amorphous C52H37Si11 at 1.723 g/cm³ by r2SCAN+rVV10 (remark: a learned potential made the glass) → minimum thermal conductivity at 300 K (Cahill-Pohl model) 1.5 W/m-K, Cahill-Pohl lower limit to the thermal conductivity at high T 2.0 W/m-K, longitudinal sound velocity 7.47 km s⁻¹, shear wave speed 4.32 km s⁻¹
Ta–Si–Ti–O glass (15.4 at.% Ta, 13.2 at.% Si, 2.2 at.% Ti and 69.2 at.% O) by r2SCAN+rVV10 (remark: a learned potential made the glass) → vibrational specific heat (harmonic, T = 100 K) 0.156 J/g·K, vibrational specific heat (harmonic, T = 150 K) 0.234 J/g·K, vibrational specific heat (harmonic, T = 200 K) 0.296 J/g·K, vibrational specific heat (harmonic, T = 250 K) 0.346 J/g·K, vibrational specific heat (harmonic, T = 300 K) 0.385 J/g·K, vibrational specific heat (harmonic, T = 400 K) 0.442 J/g·K
ZrSiO4 glass, electrons trapped by the film itself by HSE06 (remark: this method missed its lab check; a learned potential made the glass) → std. dev. over sites, vertical level vs. VBM, -1 → 0 0.25 eV, std. dev. over sites, vertical level vs. VBM, -2 → -1 0.82 eV
Si–Al–O–N glass (27.4 at.% Si, 14.1 at.% Al, 23.4 at.% O and 35.1 at.% N) by r2SCAN+rVV10 (remark: a learned potential made the glass) → vibrational specific heat (harmonic, T = 500 K) 0.975 J/g·K, vibrational specific heat (harmonic, T = 600 K) 1.04 J/g·K
AsTeS glass (atomic ratio As:Te:S = 13:56:31) by r2SCAN+rVV10 (remark: a learned potential made the glass; this method failed its lab check; its conductivities tend to be low) → κ_AF(100 K) 0.130 W/m-K, κ_AF(150 K) 0.136 W/m-K, κ_AF(200 K) 0.138 W/m-K, κ_AF(250 K) 0.139 W/m-K, κ_AF(400 K) 0.141 W/m-K, κ_AF(500 K) 0.141 W/m-K
La–Nb–Zr–Bi–O glass (11 at.% La, 9.6 at.% Nb, 9.6 at.% Zr, 4.1 at.% Bi and 65.8 at.% O) by r2SCAN+rVV10 (remark: a learned potential made the glass) → vibrational specific heat (harmonic, T = 100 K) 0.171 J/g·K, vibrational specific heat (harmonic, T = 150 K) 0.248 J/g·K, vibrational specific heat (harmonic, T = 200 K) 0.306 J/g·K, vibrational specific heat (harmonic, T = 250 K) 0.347 J/g·K, vibrational specific heat (harmonic, T = 300 K) 0.377 J/g·K, vibrational specific heat (harmonic, T = 400 K) 0.414 J/g·K
amorphous Al74Hf13Mg13 oxide by r2SCAN+rVV10 (remark: a learned potential made the glass) → gravimetric density 4.255 g cm⁻³, E 162.895 GPa, mean cationic coordination number ⟨CN⟩ 4.897, bond length (mean) 1.891 Å, ΔE_f -3.278 eV per atom
C:H glass (81 at.% C and 19 at.% H, density 2.298 g/cm³) by r2SCAN+rVV10 (remark: a learned potential made the glass; this method failed its lab check; its conductivities tend to be low) → thermal conductivity at 300 K from Allen-Feldman theory 1.58 W/m-K, thermal diffusivity D at T = 300 K 0.859 mm²/s